{"compound": "reaction MoCp2Cl2* → Mo(cyclo[CCHCHCHCH])CpCl2* + H* on Mo(110) precovered with 3.4 C2H5 per nm²", "system": "surface cell area 1.75 nm²", "method": "optB88-vdW//rev-vdW-DF2", "remark": "the same calculation in rev-vdW-DF2 missed its lab check on clean surfaces' barriers; any barrier to entering the layer is left out; further bonds break past the saddle", "transition-state level on the energy profile, with the gas-phase reactant as zero [eV]": -2.38}
{"compound": "amorphous In-Zn oxide (In:Zn = 2:1)", "system": "O atom (bonded to 3 In; 2.50 Å from the defect) at interstitial H (charge +1; as a hydroxyl; nearest metals In at 2.6 Å, In at 2.6 Å, In at 2.6 Å, In at 2.7 Å and Zn at 2.8 Å)", "method": "LAK on r2SCAN geometries", "remark": "such values missed their lab check; a learned potential made the glass; includes a lasting rearrangement of the glass", "¹⁷O C_Q [MHz]": 4.68}
{"compound": "monoclinic HfO2", "space_group": "P21/c", "system": "Ti on Hf's site next to interstitial H, net spin 0 μB at charge -1 and 1 μB at charge -2, in a metastable form at charge -1", "method": "HISS", "remark": "one charge is never the lowest (negative U); the pair isn't bound at some charges; such values missed their lab check", "vertical emission energy for radiative capture of an electron by the defect in charge state -1 [eV]": 1.28, "vertical absorption energy for exciting an electron from the defect at charge -2 to the conduction band [eV]": 3.63}
{"compound": "unsupported (100) nanosheet comprising 6 cationic layers of c-ZrO₂ (Fm-3m)", "system": "adsorbate density 2 H₂O/26 Å² on each face", "method": "r2SCAN+rVV10", "remark": "not checked against measurements; the film left that phase as it relaxed, and what it became depends on the search; sensitive to the arrangement of H", "abs. face-to-face vacuum-level offset [eV]": 0.04}
{"compound": "theta-aluminium oxide", "space_group": "C2/m", "system": "diffusion of Al-site Be via Al vacancies, path: the lowest for long-range travel along one line, charge -4", "method": "HSE06", "remark": "the pair may not be bound; not checked against measurements", "migration barrier [eV]": 2.30}
{"compound": "reaction H2* → 2 H* on Si-terminated tetragonal WSi2(112) precovered with 12.1 Si per nm²", "system": "surface cell area 1.24 nm²", "method": "optB88-vdW//rev-vdW-DF2", "remark": "the same calculation in rev-vdW-DF2 missed its lab check on clean surfaces' barriers; the surface itself rearranges", "activation energy from the adsorbed reactant [eV]": 0.99, "reverse barrier referenced to the products adsorbed separately [eV]": 1.47, "transition-state level on the energy profile, with the gas-phase reactant as zero [eV]": 0.91, "change in apparent activation energy relative to the clean surface, both measured from the gas phase [eV]": 0.27}
{"compound": "two α-In₂Se₃-type In₂S₃ layers, the upper one fourfold side down and the lower one fourfold side up, sliding from AcBbA BcCaB to AcBbA CaAbC stacking", "system": "compressive normal stress of 8 GPa across the layers, letters run bottom to top, capital letters denote anions", "method": "LDA", "remark": "not checked against measurements; a layer's own planes slip at some shifts, so it may keep its form only by symmetry", "in-plane lattice constant held at the single-layer value [Å]": 3.824, "Δ(V_vac,top − V_vac,bottom) [mV]": -64.4, "switchable 2D polarization (half the absolute change in out-of-plane dipole moment per unit area) [pC/m]": 0.285}
{"compound": "reaction Hf(cyclo[CCHCHCHCH])Cp(NH)Cl* → Hf(cyclo[CCHCHCHCH])CpCl* + NH* on Hf/N-terminated HfN(100)", "method": "optB88-vdW//rev-vdW-DF2", "remark": "this method puts whole depositions too far uphill", "reaction energy relative to isolated adsorbed species, without coadsorbate interactions [eV]": 1.07}
{"compound": "O atom transfer from adsorbed CH₃N(CH₃)CH₂C(CH₃)O to the Al-terminated NiAl(100) surface, leaving CH₃CCH₂N(CH₃)CH₃*", "method": "RPBE//rev-vdW-DF2", "remark": "not checked against measurements", "reaction energy relative to isolated adsorbed species, without coadsorbate interactions [eV]": -1.06}
{"compound": "α-cristobalite SiO2(101) with 4.9 single silanols per nm²", "system": "band of the Si-O stretch of OH bonded to Hf and Si (one mode per cell) at the reacting site after the step O-H* + Hf(OEt)4 → O-Hf(OEt)3* + EtOH, 1.6 nm² cell", "method": "PBEsol", "remark": "the product may have lower forms", "average interatomic distance in the bonds that stretch [Å]": 1.654}
{"compound": "acid hydrolysis of the Ge–O bond in the GeO₂ cluster model Ge(OH)₃-OGe(OH)₃ by aqueous H₃O⁺", "system": "1 further explicit water, etchant at 1 mol/L, associative path", "method": "ωB97M-V/SMD//B3LYP-D4", "remark": "this method missed its lab check; with so few waters the separated reactants lie too high, so the etchant seems too reactive", "product complex (PC) electronic energy relative to infinitely separated reactants [kJ mol⁻¹]": -37.1}
{"compound": "amorphous In-Ga-Zn-O (In:Ga:Zn = 1:3:2)", "system": "O atom (bonded to 3 Ga at 1.80 to 2.10 Å), sample 6, generated by quenching, no defect introduced", "method": "LAK on r2SCAN geometries", "remark": "such values missed their lab check; a learned potential made the glass", "¹⁷O C_Q [MHz]": 5.17}
{"compound": "HfO₂:(Sc,V) in the polar Pca2₁ phase, on 9.38% and 9.38% of cation sites respectively", "system": "fully relaxed (zero stress), one Hf₂₆Sc₃V₃O₆₄ SQS realization, single ferroelectric domain, Voigt axes 1 ∥ long lattice vector and 3 ∥ P counted from fluorite", "method": "PBEsol", "remark": "not checked against measurements; uncertain, as one strain is very soft; functionals disagree widely", "piezoelectric tensor component d33 [pm/V]": -3.1}
{"compound": "capacitor stack at 0 V (film: wurtzite Al₀.₆₇Sc₀.₃₃N (0001), both electrodes: Ru (0001))", "system": "8 cation planes thick, ordered alloy with zigzag chains of the rarer cation, hcp Ru strained to fit the film, abrupt single-domain model, polarized from bottom to top, with one N moved from the film's outermost layer into the electrode at the bottom interface, one per 83 Å², neutral cell, planes counted from the interface that the polarization points away from", "method": "r2SCAN+rVV10", "remark": "not checked against measurements", "average cation Bader charge in cation layer 7 [e]": 2.22, "average cation Bader charge in cation layer 8 [e]": 2.12}
{"compound": "bare AlN(10-10)", "system": "N atom (in C5H16NSi2; bonded to H and 2 Si, and to Al of the surface) of reacted SiMe3(NHSiMe3) (split into C5H16NSi2 (on Al and N) and CH3 (on Al)), coverage 0.59 per nm²", "method": "HSE06 ΔSCF on r2SCAN+rVV10 geometries", "remark": "not checked against measurements; other products may be lower", "core-level N 1s binding-energy shift relative to N bonded to H and 2 Si in gaseous SiMe3(NHSiMe3) [eV]": 0.89}
{"compound": "bixbyite In2O3", "space_group": "Ia-3", "system": "Al on In's site next to Mo on In's site, charge +3, C1 symmetry, local vibrational mode: the 2nd highest of 3 found about its light atoms, mostly of atoms other than the defect's Al, in a phonon gap", "method": "r2SCAN", "remark": "the structure may be metastable in r2SCAN; further local modes may be missing", "squared amplitude of the normalised mass-weighted eigenvector on one O atom at a distance of 1.96 Å from the defect Al": 0.13, "squared amplitude of the normalised mass-weighted eigenvector on one O atom at a distance of 1.86 Å from the defect Al": 0.07, "fractional contribution of the defect's aluminum atom to the kinetic energy of the mode": 0.07, "fractional contribution to the mode kinetic energy from an O atom in the neighbourhood of the defect": 0.05, "fractional contribution to the mode kinetic energy from a Mo atom in the neighbourhood of the defect": 0.04, "squared amplitude of the normalised mass-weighted eigenvector on one O atom at a distance of 1.94 Å from the defect Al": 0.03}
{"compound": "interfacial N dangling bond backed by two Si and one Ga, with F added, in Si₃N₄ on the polar faces of GaN", "system": "Ga-face (0001) GaN/a-Si₃N₄ interface 1, 1.1 Å into the Si₃N₄", "method": "HSE06", "remark": "one site in one model; the passivant doesn't stay bonded at the defect; the defect moves or rebonds away from this site; this method missed its lab check", "a_iso (14N, atom with the most spin, q = -1) [MHz]": 36.6}
{"compound": "the reaction AlH2(N(CH3)2)* → AlH2* + N(CH3)2* on Al-terminated Ni2Al3(10-11)", "method": "harmonic transition-state theory on rev-vdW-DF2", "remark": "this method missed its lab check on barriers; only an estimate, as no saddle converged", "log10 of the forward rate coefficient in s⁻¹ at 200 °C": 5.7, "log10 of the forward rate coefficient in s⁻¹ at 300 °C": 7.0, "log10 of the forward rate coefficient in s⁻¹ at 400 °C": 7.9, "log₁₀(k_−1/s⁻¹), reverse step, per site with θ = 1 for each reacting adsorbate, T = 300 °C": 7.4, "log10 of the fraction of gas-phase collisions with the surface that lead to reaction at 300 °C": 0.0}
{"compound": "amorphous In-Ga-Zn-O (In:Ga:Zn = 1:4:1)", "system": "O atom (bonded to 1 In and 2 Ga; 3.38 Å from the defect) at an O vacancy (charge 0; the missing O was bonded to 2 Ga and 1 Zn; nearest metals Ga at 1.5 Å, Ga at 1.6 Å, Zn at 2.7 Å, Ga at 3.0 Å and Ga at 3.5 Å)", "method": "HSE06 on r2SCAN geometries", "remark": "such values missed their lab check; a learned potential made the glass", "¹⁷O C_Q [MHz]": 5.64}
{"compound": "a-In-Ga-O (cation ratio In:Ga = 1:5)", "system": "O atom (neighbours Ga at 1.86 Å (which has 4 O), Ga at 1.87 Å (4 O), Ga at 1.89 Å (4 O)), sample 5, generated by quenching, no defect introduced", "method": "r2SCAN", "remark": "not checked against measurements; a learned potential made the glass", "initial-state O 1s binding energy relative to the average for oxygen in the defect-free film [eV]": 0.49}
{"compound": "a-Ga-Zn-O (cation ratio Ga:Zn = 1:2)", "system": "Ga atom (bonded to 4 O; 3.95 Å from the defect) at an O vacancy holding one H (charge -1; as H on metal; the missing O was bonded to 1 Ga and 3 Zn; nearest metals Zn at 1.3 Å, Ga at 1.7 Å, Zn at 2.0 Å, Zn at 2.1 Å and Zn at 3.2 Å)", "method": "r2SCAN", "remark": "such values missed their lab check; a learned potential made the glass; it may ionize in a larger cell; metals trap two of the electrons, and in HSE06 such forms are almost never as stable as charge +1", "C_Q (e²qQ/h) of ⁷¹Ga [MHz]": 15.9, "asymmetry ηQ of the quadrupole coupling tensor": 0.71}
{"compound": "the aqueous cleavage of the Si-O bond of Si(OSiH3)3-OH (a cluster model of SiO2) by HO2⁻ (keeping its O-O bond)", "system": "3 further explicit waters, etchant at 1 mol/L, associative path", "method": "ωB97M-V/SMD//B3LYP-D4", "remark": "this method missed its lab check; the change with temperature is unreliable", "decadic logarithm of the Eyring–Polanyi rate per bond in s⁻¹ at 80 °C with etchant at 1 mol dm⁻³": 2.6}
{"compound": "organosilicate glass (SiCOH) with one methyl group to each Si (modelled as Si22C22O33H66)", "system": "reaction Si-CH3 + HBr → Si-Br + CH4 of one molecule with one Si-CH3 bond, at one 1.84 Å bond picked as typical, with the attacked Si bonded to O at 1.63, O at 1.63, O at 1.63 and C at 1.84 Å, and the leaving C to 3 H and 1 Si at angles of 111°, 111° and 111° to the bond, in the product", "method": "r2SCAN+rVV10", "remark": "the glass is a bond-switching model", "interatomic distance from the attacked Si center to the Br of the reacting molecule [Å]": 2.21}
{"compound": "O at an interstitial site near the interface between (112̄0)-oriented 4H-SiC and its SiO₂ overlayer", "system": "on the a-SiO₂ side, 0.0 Å from interface 1, bonds to Si: 3 at charge +2, 2 at charge -2", "method": "HSE06", "remark": "one site in one model; a metastable level; includes a wider rearrangement of the stack; the defect moves or rebonds away from this site; its depth differs with its charge; this method missed its lab check", "(+2/+1) charge transition level above the VBM of 4H-SiC [eV]": 1.35, "ε(+2/+1) relative to the conduction band minimum of 4H-SiC, measured downward [eV]": 1.78, "+2/+1 CTL referenced to the VBM of amorphous SiO₂ [eV]": 3.76, "depth of the (+2/+1) defect level below the conduction band edge of amorphous SiO₂ [eV]": 3.71, "(+1/0) charge transition level above the VBM of 4H-SiC [eV]": 0.70, "ε(+1/0) relative to the conduction band minimum of 4H-SiC, measured downward [eV]": 2.43}
{"compound": "amorphous In-Ga-Zn-O (In:Ga:Zn = 1:1:2)", "system": "O atom (bonded to 2 Ga and 1 Zn; 3.02 Å from the defect) at interstitial H (charge -1; as a hydroxyl; nearest metals Zn at 2.5 Å, Ga at 2.5 Å, Zn at 2.6 Å, Ga at 2.7 Å and Zn at 2.8 Å)", "method": "HSE06 on r2SCAN geometries", "remark": "such values missed their lab check; a learned potential made the glass; metals trap two of the electrons, and in HSE06 such forms are almost never as stable as charge +1; includes a lasting rearrangement of the glass", "¹⁷O C_Q [MHz]": 3.76}
{"compound": "aqueous Sc(OH)F(H₂O)-NHSc(OH)₂(H₂O) + OH⁻ reaction (Sc–N cleavage, ScN cluster model)", "system": "3 additional explicit water molecules, 1 M etchant, hydrolysis", "method": "ωB97M-V/SMD//B3LYP-D4", "remark": "this method missed its lab check; includes the metal's uptake of water; the metal may hold too few waters; forms with a further bridge, which can be much lower, were left out", "ΔGRC relative to isolated reactants (T = 25 °C) [kJ mol⁻¹]": -97.6, "TS ΔG relative to infinitely separated reactants, Sc-N cleavage and H transfer, 25 °C [kJ mol⁻¹]": -54.2, "ΔGPC relative to isolated reactants (T = 25 °C) [kJ mol⁻¹]": -154.1}
{"compound": "a-Ga-Zn-O (cation ratio Ga:Zn = 1:5)", "system": "O atom (bonded to 4 Zn; 3.15 Å from the defect) at an O vacancy (charge +2; the missing O was bonded to 5 Zn; nearest metals Zn at 2.3 Å, Zn at 2.3 Å, Zn at 2.4 Å, Zn at 2.6 Å and Zn at 2.7 Å)", "method": "r2SCAN", "remark": "not checked against measurements; a learned potential made the glass; includes a lasting rearrangement of the glass; without the cell's charged background, about 0.2 eV higher per unit of positive charge; with the core hole its sign may differ", "initial-state O 1s binding energy relative to the average for oxygen in the defect-free film [eV]": -0.22, "O 1s binding energy shift in the initial-state approximation, relative to the same atom without the defect [eV]": 0.32}
{"compound": "bare (0001)-oriented Ru", "system": "band of the wag of CH2 bonded to O and Ru (one mode per cell) at the reacting site after the step OMe* → H2C=O* + H* (earlier: OMe is adsorbed alone), cell area 1.0 nm²", "method": "PBEsol", "remark": "such values missed their lab check in r2SCAN+rVV10; the product may have lower forms", "ω_harm [1/cm]": 1088}
{"compound": "polar orthorhombic (Pca21) Hf₀.₅Zr₀.₅O₂ with La on 6.25% of the cation sites and H on 3.12% of the anion sites", "system": "cell and ions relaxed to zero stress, single Hf₁₅Zr₁₅La₂O₆₂H₂ SQS cell", "method": "HSE06", "remark": "not checked against measurements", "mean electronic dielectric constant": 4.55}
{"compound": "surface step AlH(CH₃)₂F* + RuF₄* → Ru(CH₃)F₄* + AlH(CH₃)F* on the Al/Ru-terminated (110) face of RuAl", "method": "harmonic transition-state theory on r2SCAN+rVV10//rev-vdW-DF2", "remark": "the same calculation in rev-vdW-DF2 missed its lab check on barriers; only an estimate, as no saddle converged; the slab's lower magnetic state isn't used", "log₁₀(k_−1/s⁻¹), reverse step, per site with θ = 1 for each reacting adsorbate, T = 300 °C": -1.4}
{"compound": "Os2Al3", "space_group": "I4/mmm", "system": "free-standing 1.42 nm thick (001) film, 10 atomic layers, both faces Al-terminated and cut 1.26 Å above the next Os layer", "method": "r2SCAN", "N(EF) [states/(eV atom)]": 0.225}
{"compound": "single-layer α-In₂Se₃-structured In₂Se₂Te with atomic planes Se/In/Te/In/Se from the bottom up", "system": "P21 structure, lowest found in a 2×1 supercell, polar-phase lattice parameters", "method": "r2SCAN+rVV10", "remark": "not checked against measurements; only roughly relaxed, and may have returned to the polar or another known form", "relative energy with respect to the polar structure [meV per 5-atom cell]": -52.00, "magnitude of the potential step across it [V]": 0.02, "vertical centre-to-centre distance between the highest and lowest atoms [Å]": 6.76}